Computed values

MoPt (P4/nmm) / GGA-PBEsol / resistivity from phonons at 300 K (in the basal plane) 8.349 μΩ cm / resistivity from phonons at 300 K (along c) 21.03 μΩ cm / electron-phonon coupling constant λ 0.392 / electrons' mean free path at 300 K 9.619 nm